Simulation summary

We ran PBE0-D3(BJ)//ωB97X-D3(BJ) on the gas-phase DI process e⁻ + Pt(PF3)4 → 2e⁻ + Pt(PF3)3⁺ + PF3 (remark: not checked against measurements) and found that its 0 K thermochemical threshold energy is 9.69 eV.

We ran CCSD(T)//ωB97X-D3(BJ) on electron ionization of gaseous Nb(OH)2 with neutral loss of Nb(OH) to leave OH⁺ and 2 free electrons (remark: not checked against measurements) and found that its 0 K thermochemical threshold energy is 18.61 eV.

When Cl-atom loss on electron ionization of gaseous IrCl(CO) (products: Ir(CO)⁺ + Cl + 2 e⁻) is calculated with PBE0-D3(BJ)//ωB97X-D3(BJ) (remark: not checked against measurements), the 0 K thermochemical threshold energy is 12.07 eV.

When the gas-phase dissociative ionization e⁻ + MoMe(CO) → Mo(CO) + CH3⁺ + 2 e⁻ is calculated with B2GP-PLYP-D3(BJ)//ωB97X-D3(BJ) (remark: not checked against measurements), the 0 K thermochemical threshold energy is 12.43 eV.